Ni3Hf5 in P4/mmm
functional: PBEsol
elastic constant C33: 195.7 GPa
elastic constant C44: 55.80 GPa
Poisson's ratio (Hill average): 0.335
longitudinal speed of sound in a polycrystal: 4.080 km/s
transverse speed of sound in a polycrystal: 2.031 km/s
elastic Debye temperature: 264.1 K

Cs3RbPd2Se4 in C2
functional: r2SCAN
mean distance from Se to its 2 nearest neighbours: 2.513 Å

CdNiBa2 in R3m
functional: vdW-DF3-opt2
calculated band gap: 0.00 eV

orthorhombic SnWO4, ε_biax = +1.5% in the (001) plane, all other strains zero
functional: PBEsol
lowest optical phonon at the zone centre (negative if imaginary): 25.14 cm⁻¹

InGaBaS4 in P4/nbm
functional: AM05
remark: doubtful: it includes the strain energy of another functional's geometry
formation energy: -1.06 eV/atom

Nb4CuGa in I422
functional: AM05
remark: doubtful: it includes the strain energy of another functional's geometry
formation energy: -0.12 eV/atom

Zr5Zn in P-62m
functional: r²SCAN+rVV10
remark: doubtful: it includes the strain energy of another functional's geometry
formation energy: -0.02 eV/atom

CuMo5 in Cmmm, on the lattice of TiMo5
functional: vdW-DF3-opt2
density of states within about 0.2 eV of the Fermi level: 1.235 states/eV per atom